Computed values

## ordinary Si-Si bond with an additional hydrogen atom close to the interface between SiO$_2$ and Si$_{0.75}$Ge$_{0.25}$(001) coherently strained to Si, z = 1.6 Å into Si$_{0.75}$Ge$_{0.25}$, with z = 0 at interface 1
DFT-HSE06 results
remark: one site in one model; its depth differs with its charge; this method missed its lab check
thermodynamic charge transition level ε(+1/-1) referenced to the Si$_{0.75}$Ge$_{0.25}$ valence band maximum: 0.59 eV